MgCdTe4 in R-3, temperature: 900, doping: 19 by r²SCAN → electron Fermi-surface complexity factor (carrier density 10¹⁹ cm⁻³, T = 900 K) 0.8, thermoelectric power factor (PF) anisotropy ratio, best/worst axis, with electron doping optimized for the best axis (T = 900 K) 1.0, hole Fermi-surface complexity factor (carrier density 10¹⁹ cm⁻³, T = 900 K) 3.2, p-type power factor anisotropy at 900 K (best-axis peak over worst-axis value at the same doping) 1.0